Calculated properties

Within r²SCAN+rVV10, SrLaRh in P3m1 is found to have a colour CIELAB (L*) of 73, a colour CIELAB (a*) of 0.00, a colour CIELAB (b*) of 1 and a colour CIELAB (C*) of 1.
Within r2SCAN, EuNH in Pnma is found to have a net moment of 2.33 μB/atom.
Within r²SCAN+rVV10 shifted to the HSE06 gap, C8H8N2O4 in P-1 is found to have a refractive index at long wavelengths of 1.88, an electronic permittivity of 3.52, a refractive index at 589 nm of 2.02, a birefringence at long wavelengths of 0.712, a birefringence at 589 nm of 0.996 and an onset of direct absorption at 1 per μm of 3.02 eV.
Ca3PtP2 in Pnma was studied in r2SCAN, where its energy of formation equals -1.23 eV/atom.
zirconium tungstate in C2/m was studied in r²SCAN+rVV10 shifted to the HSE06 gap, where its onset of direct absorption at 1 per μm equals 4.94 eV, its theoretical onset above band gap equals 0.16 eV, its onset of direct absorption at 10 per μm equals 5.19 eV, its direct absorption at 589 nm equals 0.00 per μm and its efficiency of an ideal solar cell 0.5 μm thick by direct absorption equals 0.0 %.
Within r2SCAN, Ce6ZnSi2S14 in P3 is found to have a field gradient Vzz (Zn) of 0.20 ×10²¹ V/m², a field gradient's asymmetry (Zn) of 0.00, a quadrupole coupling size (Zn) of 0.591 MHz and a highest NQR line (Zn) of 0.177 MHz.
HfNb3Sn2C2 in P3m1 was studied in r2SCAN, where its colour CIELAB (L*) equals 74, its colour CIELAB (a*) equals 3, its colour CIELAB (b*) equals 0.00 and its colour CIELAB (C*) equals 3.
Mg4Ir2GaSi in P-6m2 was studied in r2SCAN, where its resistivity times mean free path along worst axis equals 29.1 ×10⁻¹⁶ Ω m².
Ca2Ag in P-62m was studied in r2SCAN, where its mean Bader charge (Ca) equals 1.23 e and its mean Bader charge (Ag) equals -2.47 e.
Rb4HfO4 in P-1 was studied in r2SCAN, where its elastic constant (C24) equals 4.0 GPa, its elastic constant (C25) equals 4.1 GPa, its elastic constant (C26) equals 2.2 GPa, its elastic constant (C34) equals -5.1 GPa, its elastic constant (C35) equals 0.6 GPa and its elastic constant (C36) equals 3.4 GPa.
Within r²SCAN shifted to the HSE06 gap, CuSCN in P63mc is found to have a refractive index at long wavelengths of 2.13, an electronic permittivity of 4.55, a refractive index at 589 nm of 2.23, a birefringence at long wavelengths of 0.621, a birefringence at 589 nm of 0.708 and a Abbe number of 16.
Sc12Ni6Si in Im-3 was studied in r2SCAN, where its hydrostatic bulk modulus equals 83.2 GPa.
Ta2Ni3Si in R-3m was studied in r2SCAN, where its unscreened plasma energy of free electrons equals 3.63 eV, its least unscreened plasma energy over polarisations equals 3.35 eV, its lowest plasmon equals 20.88 eV, its plasmonic quality −ε1/ε2 at 633 nm equals 0.05, its sunlight absorbed by an opaque piece equals 42 % and its daylight through a 10 nm film equals 23 %.
Within r2SCAN, BaCd(SO4)2 in C2/m is found to have an electrons per atom (filled shells, O 2p) of 5.0 and a band centre from the valence band top (filled shells, O 2p) of -2.77 eV.
Within r2SCAN, Y2Pt3Ge in R-3m is found to have an interband ε2 (0.5 eV) of 74, an interband ε2 (0.75 eV) of 49, an interband ε2 (1 eV) of 28, an interband ε2 (1.25 eV) of 27, an interband ε2 (1.5 eV) of 22 and an interband ε2 (2 eV) of 15.
Within r²SCAN+rVV10, Li3Ca3Bi2Sb in P-62m is found to have a field gradient Vzz (Li) of 0.028 ×10²¹ V/m², a field gradient's asymmetry (Li) of 0.83, a quadrupole coupling size (Li) of 0.027 MHz, a highest NQR line (Li) of 0.015 MHz, a field gradient Vzz (Ca) of 1.72 ×10²¹ V/m² and a field gradient's asymmetry (Ca) of 0.14.
Within r²SCAN+rVV10, C14H12Cl2N2O2Os in C2/c is found to have a mean Bader charge (N) of -1.33 e, a mean Bader charge (H) of 0.08 e, a mean Bader charge (Os) of 1.38 e, a mean Bader charge (C) of 0.28 e, a mean Bader charge (O) of -1.21 e and a mean Bader charge (Cl) of -0.58 e.
NdHg in Pm-3m was studied in r2SCAN, where its mean Bader basin volume (Nd) equals 22.9 Å³ and its mean Bader basin volume (Hg) equals 32.5 Å³.
TeSe2 in C2/m was studied in r²SCAN+rVV10, where its gap slope with pressure equals -128 meV/GPa, its theoretical gap slope with log volume equals 2.48 eV, its theoretical least direct gap slope with log volume equals 1.40 eV and its hydrostatic bulk modulus equals 19.3 GPa.
Within r2SCAN, Ca3Ni2Ga4 in C2/m is found to have a mean Bader basin volume (Ca) of 14.5 Å³, a mean Bader basin volume (Ni) of 18.9 Å³ and a mean Bader basin volume (Ga) of 25.3 Å³.
Within HSE06, Fr2LiSbCl6 in Fm-3m is found to have a theoretical band gap of 3.75 eV.
Pd4AuAl in C2/m was studied in r2SCAN, where its energy of formation equals -0.44 eV/atom.
PbMnH2Cl8 in C2/m was studied in r²SCAN+U+rVV10, where its electron mass (at 5° from [10−1]) equals 39 m_e.
Within HSE06, CsKLiBr3 in Cmcm is found to have a theoretical least direct gap of 5.64 eV, a theoretical band gap with spin-orbit coupling of 5.50 eV and a theoretical least direct gap with spin-orbit coupling of 5.50 eV.
YCu8Al4 in I4/mmm was studied in r2SCAN, where its states at the Fermi level per eV per atom of its element (Y 4d) equals 0.99, its states at the Fermi level per eV per atom of its element (Cu 3d) equals 0.11 and its states at the Fermi level per eV per atom of its element (Al 3p) equals 0.36.
Within r2SCAN, Sc2Pt2GaGe3 in Cm is found to have an interband ε2 (3 eV) of 16 and an interband ε2 (5 eV) of 10.
La2ScPd4Ga3 in P-4m2 was studied in r2SCAN, where its electrons per atom (filled shells, Pd 4d) equals 9.2, its band centre from the Fermi level (filled shells, Pd 4d) equals -3.50 eV, its electrons per atom (filled shells, Ga 4s) equals 1.2, its band centre from the Fermi level (filled shells, Ga 4s) equals -6.58 eV, its electrons per atom (filled shells, Ga 4p) equals 2.2 and its band centre from the Fermi level (filled shells, Ga 4p) equals -2.46 eV.
Within r2SCAN, NaAg(BF4)2 in R-3 is found to have a field gradient Vzz (Na) of -0.98 ×10²¹ V/m², a field gradient's asymmetry (Na) of 0.00, a quadrupole coupling size (Na) of 2.48 MHz, a highest NQR line (Na) of 1.24 MHz, a field gradient Vzz (Ag) of 1.04 ×10²¹ V/m² and a field gradient's asymmetry (Ag) of 0.00.
Within r²SCAN+rVV10, C12H8N2O6S in P2_1 is found to have a mean Bader charge (C) of 0.02 e, a mean Bader charge (H) of 0.12 e, a mean Bader charge (O) of -0.77 e, a mean Bader charge (N) of 0.40 e and a mean Bader charge (S) of 2.66 e.
Within r2SCAN, CaMgCu in Cmcm is found to have a bulk modulus of 43 GPa.
Mg5Pt6Ge in Cmmm was studied in r2SCAN, where its states at the Fermi level equals 0.22 per eV per atom.
DyH2Br in R-3m was studied in r²SCAN+rVV10, where its electrons per atom (filled shells, Dy 5d) equals 2.0, its band centre from the valence band top (filled shells, Dy 5d) equals -3.90 eV, its electrons per atom (filled shells, H 1s) equals 1.2, its band centre from the valence band top (filled shells, H 1s) equals -4.02 eV, its electrons per atom (filled shells, Br 4p) equals 5.3 and its band centre from the valence band top (filled shells, Br 4p) equals -3.59 eV.